First-principles data

r2SCAN meta-GGA predicts that Ni7Zn6Ge2 (Fd-3m) has a density of states at the Fermi energy of 0.41 per eV per atom.